Simulation summary

## tetragonal Ca₅Si₃ (space group I4/mcm), relaxed using the r2SCAN functional
LAK + Boltzmann transport with a constant mean free path results
remark: the same calculation in r2SCAN missed its lab check; the structure isn't fully relaxed; its Fermi surface is small, so slight doping could change this greatly; the mean Hall coefficient's sign depends on the scattering that is assumed
apparent Hall density at T = 295 K based on the magnitude of the average RH: 0.170 ×10²² cm⁻³
Hall mobility per nm of mean free path at 295 K: 1.55 cm²/(V s)

## amorphous InGaZnO4, O atom (neighbours Ga at 1.84 Å (which has 4 O), Zn at 1.95 Å (4 O), In at 2.12 Å (4 O); 3.2 Å from the defect) at an O vacancy (charge +1; the missing O was bonded to 1 In and 3 Zn; nearest metals Zn at 2.0 Å, In at 2.1 Å, Zn at 2.2 Å, Zn at 2.5 Å and Zn at 3.4 Å)
r²SCAN results
remark: not checked against measurements; a learned potential made the glass; it may ionize in a larger cell; this form is never the stable one in HSE06
Fermi contact coupling A_iso of ¹⁷O: -51.5 MHz
smallest-magnitude principal component of the oxygen-17 hyperfine interaction: -41.9 MHz
intermediate-magnitude principal value of the ¹⁷O hyperfine tensor: -42.2 MHz
principal value of A(¹⁷O) with the largest magnitude: -70.5 MHz